Simulation summary

When a neutral O vacancy (site 2 of 2) in Sr3Ag2Fe2O5S2 (I4/mmm) (28-atom cell) is calculated with WC (remark: not the ground state), the average DOS within approximately ±0.4 eV of the Fermi level is 0.303 states/eV per atom, the spin polarization P close to the Fermi level is -55.16 %, the total spin moment m$_s$ of the cell is 16.53 μ_B and the max. atomic spin moment m$_s$ is 3.497 μ_B. We ran r2SCAN+D3(BJ)-ATM on a neutral Te interstitial in AgAlSiTe$_4$ (I$\bar{4}$) (35-atom host supercell, chemical potentials taken from the elemental phases) and found that its formation energy is 2.3 eV. When Cu$_2$SiSe$_4$ (I$\bar{4}$2m) is calculated with HSE, the average DOS within approximately ±0.4 eV of the Fermi level is 0.593 states/eV per atom. When BaSr$_2$V$_3$O$_9$ (P$\bar{3}$m1) is calculated with HSE, the average DOS within approximately ±0.4 eV of the Fermi level is 0.278 states/eV per atom. We ran r²SCAN on a S dopant on a C site in TiNb$_3$CN$_3$ (Pm$\bar{3}$m) (1/4 substitution) and found that its average DOS within approximately ±0.4 eV of the Fermi level is 0.406 states/eV per atom. We ran optB86b-vdW on a MgRuCoGe(110) slab (F$\bar{4}$3m) (thickness t = 18.8 Å) and found that its WF is 4.4 eV. When Fe$_6$SiSnGe (P$\bar{6}$) is calculated with GGA-PBEsol, the computed band gap is 0.0 eV. We ran PET-OMAD-S (machine-learned potential) on Ag$_3$BrI$_2$ (Imm2) and found that its V/N is 32 Å3/atom. When a Te dopant on an I site in Rb$_2$N$_3$I (P4/mbm) (1/8 substitution) is calculated with DFT-LDA, the total spin moment m$_s$ of the cell is 0.999 μ_B. We ran r2SCAN+SOC on the (0001) surface of Au2AgZn4 (R-3m) (6.9 Å film) (remark: doubtful) and found that its WF is 4.2 eV. We ran r²SCAN on a neutral vacant La site (next to 1 Ir) in La$_5$IrGa$_2$ (Pbam) (32-atom supercell) and found that its largest atomic shift in the host crystal is 0.696 angstrom. We ran r²SCAN on a neutral vacant Ga site (next to 4 Ag, 6 Ga and 2 Mg) in MgAg$_2$Ga$_5$ (Pbam) (32-atom host supercell, chemical potentials taken from the elemental phases) and found that its formation energy is -0.2 eV.